Computed values

Within r2SCAN on r2SCAN+rVV10 geometries, a surface Ir atom (bonded to 9 Ir, and to N of the adsorbate; 0.2 Å above the adsorbate-free surface's top heavy atom; one of 2 alike) beside intact adsorbed Zr(NEtMe)4 on pristine iridium (111) substrate (at a coverage of 0.63/nm²) is found to have an initial-state Bader charge of Ir (no core hole) of 0.13 e and a Q_Bader of Ir (final state, incl. core-hole charge) of -0.03 e.
SiCl3OH* → SiCl2OH* + Cl* on O-precovered, Si-terminated Mo3Si(110) (11.8 O/nm²) (supercell area of 1.35 nm²) was studied in rev-vdW-DF2 (remark: this method missed its lab check on clean surfaces' barriers; the surface itself rearranges; it may split as it lands; the layer has a lower arrangement that the search missed), where its activation energy (Ea) relative to the adsorbed reactant state equals 1.26 eV.
an added Mn atom in organosilicate glass (SiCOH), methyl-to-silicon ratio 2:3 (q = 0, mean over supercells) was studied in DFT (r2SCAN) (remark: the glass is a bond-switching model), where its Bader net charge qB of Mn at the initial site of the migration path equals 1.20 e, its total magnetisation at the starting point of the migration path equals 5 Bohr magnetons, its closest-atom distance from Mn at the starting site for migration equals 1.69 Å and its strain energy of the glass in the initial state of migration equals 5.13 eV.
The band of the O-C stretch of CH3 bonded to O (the 3rd highest in wavenumber of 3 such; one mode per cell) at the reacting site before the step O-Hf(OMe)3* → O-HfH(OMe)2* + H2C=O (earlier: Hf(OMe)4 monomer binds at O-H and loses OMe as MeOH) on (101) surface of α-cristobalite SiO2 with 4.9 Q³ silanols/nm² (1.6 nm² surface cell) was studied in r2SCAN+rVV10, where its average bond length for the stretching mode equals 1.424 Å and its Cartesian interatomic force constant along the bond equals 20.4 eV/Å².
The etch step (*Ge)2(*GeH)Si(OH) + HF(g) + HF(g) → (*Ge)2(*GeH)SiF + HF(g) + H2O(g) (HF replacing OH, with a second HF as the proton's relay) on Si0.5Ge0.5(100) surface with OH on the Si atom and H on the Ge atom of every dimer, on alternating sides of the dimer row (reacting Si: initial d(Si-O) = 1.66 Å, d(Si-Ge) = 2.39, 2.39, 2.46 Å, 1.66 Å bond broken, 1.22 nm² supercell) was studied in RPBE//r2SCAN+rVV10 (remark: not checked against measurements; one random arrangement of the alloy), where its total binding energy of the two coadsorbed reactants relative to the free molecules and surface (negative if bound) equals -0.66 eV.
Within LAK on r2SCAN geometries, an O atom (bonded to 3 Ga and 1 Zn; 3.53 Å from the defect) at interstitial H (charge -1; as a hydroxyl; nearest metals Zn at 2.4 Å, Zn at 2.4 Å, Zn at 2.5 Å, Zn at 2.6 Å and Ga at 2.7 Å) in amorphous Ga-Zn mixed oxide with a molar Ga-to-Zn ratio of 1:1 (remark: such values missed their lab check; a learned potential made the glass; metals trap two of the electrons; includes a lasting rearrangement of the glass) is found to have a ¹⁷O quadrupolar coupling constant C_Q of 2.24 MHz.
Sc on Ga's site next to interstitial N in wurtzite GaN [P63mc] (charge -1, atom: Sc with 5 N at 1.99 to 2.12 Å, part of the defect) was studied in r2SCAN ΔSCF (remark: such values missed their lab check, which had only other elements), where its Sc 2p XPS chemical shift vs. Sc on the Ga site (q = 0) equals -1.27 eV, its initial-state Sc 2p binding-energy shift with respect to the Sc_Ga defect with charge 0 equals -1.21 eV and its final-state component of the Sc 2p CLS (vs. Sc_Ga with q = 0) equals -0.06 eV.
gaseous PCl2(OEt) (name: dichloro(ethoxy)phosphine) was studied in binary-encounter-Bethe (BEB) theory on G0W0 levels//ωB97X-D3(BJ) (remark: not checked against measurements), where its Maxwellian electron-impact ionization rate coefficient at Te = 2 eV equals 3.1e-16 m³/s, its Maxwellian electron-impact ionization rate coefficient at Te = 3 eV equals 2.9e-15 m³/s, its Maxwellian electron-impact ionization rate coefficient at Te = 5 eV equals 2.1e-14 m³/s and its Maxwellian electron-impact ionization rate coefficient at Te = 10 eV equals 1.2e-13 m³/s.